## YSc2N3 (space group Immm, orthorhombic), (001) facet, 19.5 Å thick film
DFT (PBEsol) results
vacuum work function: 3.6 eV